When Hg₄Zn₄SeSTe₆ [No. 8] is calculated with HSE06 (remark: doubtful: it includes the strain energy of another functional's geometry), the mixing energy relative to Zn₂Hg₂STe₃ and Zn₂Hg₂SeTe₃ in the R3m structure is -0.115 meV per atom.